Calculated properties

At the GGA-PBEsol level, an Ag3AsSe4(100) slab (space group Pmn21) (slab thickness = 11.9 Å) shows an electron affinity of 4.55 eV.

At the DFT-LDA level, a neutral vacant molybdenum site in MoV2Si (space group Ama2) (32 atoms per supercell) shows a density of states N(E) averaged over approximately E_F ± 0.4 eV of 0.818 states/eV per atom.